Crystal  Space group  Case  Theory  Result
palladous bromide (PdBr$_2$)  -  2D sheet  DFT (PBEsol)  lowest optical phonon at the zone centre (negative if imaginary) -29.86 cm⁻¹
Bi$_2$FeAlO$_6$  R3  -  DFT (PBEsol)  lowest optical phonon at the zone centre (negative if imaginary) 87.33 cm⁻¹
MgCdZn$_2$O$_4$  P3m1  -  MACE-MPA-0 (machine-learned potential)  lowest optical phonon at the zone centre (negative if imaginary) 48.75 cm⁻¹
ScNbN$_2$O  Cmmm  under uniaxial strain of -1% in the [010] direction  DFT (PBE)  lowest optical phonon at the zone centre (negative if imaginary) 66.09 cm⁻¹; mean electronic relative permittivity 6.601; long-wavelength refractive index (mean over directions) 2.569
cinnabar-type mercury(II) telluride  -  -  DFT (r2SCAN)  lowest optical phonon at the zone centre (negative if imaginary) 20.79 cm⁻¹
plumbous oxide (PbO)  -  2D sheet  DFT (PBEsol)  lowest optical phonon at the zone centre (negative if imaginary) 79.50 cm⁻¹
Fe7Co5Ni2  P2/m  -  EAM (force field)  lowest optical phonon at the zone centre (negative if imaginary) 80.66 cm⁻¹
CuPt-ordered InGaSb2  R3m  -  revPBE+D3(BJ)  lowest optical phonon at the zone centre (negative if imaginary) 33.74 cm⁻¹